Computed values

According to r²SCAN, HfMoNb2 in Immm, no. 71 has a density of states within about 0.2 eV of the Fermi level of 1.053 states/eV per atom, a mean Fermi velocity of 4.332 10⁵ m/s, a Drude plasma energy (mean over directions) of 6.017 eV and a resistivity times mean free path, ρλ (mean over directions) of 7.173 10⁻¹⁶ Ω m².
At the r²SCAN+SOC level, Al3Ge2PdY3 in P-62m, no. 189 shows a density of states within about 0.2 eV of the Fermi level of 0.418 states/eV per atom.
At the r²SCAN level, NbCrN in P4/nmm (+2% uniaxial strain along [001], other dimensions held) shows a density of states within about 0.2 eV of the Fermi level of 0.361 states/eV per atom, an energy relative to the unstrained cell of 6.516 meV/atom and a uniaxial stress, positive in tension of 8.949 GPa.
At the TM level, AlIrMoW in Pmmm, no. 47 shows a density of states within about 0.2 eV of the Fermi level of 0.469 states/eV per atom.
At the MS-B86bl level, BaGa2MgZn in I-4m2, no. 119 (-1% axial strain in the [110] direction) shows a density of states within about 0.2 eV of the Fermi level of 0.438 states/eV per atom.
At the r²SCAN level, HfFe4Pd in F-43m (+4.5% shear strain between [110] and [001]) shows a density of states within about 0.2 eV of the Fermi level of 0.715 states/eV per atom, a spin polarisation near the Fermi level of -65.11 %, a largest spin moment on one atom of 2.676 μB, an energy relative to the unstrained cell of 7.903 meV/atom and a shear stress of 4.176 GPa.
According to WC, NbSnZn6 in P4/mmm, no. 123 (lattice parameters set to NbPd6Sn values) has a density of states within about 0.2 eV of the Fermi level of 0.362 states/eV per atom.
At the HSE06 level, In3GaBi4 in P-43m shows a density of states within about 0.2 eV of the Fermi level of 0.071 states/eV per atom.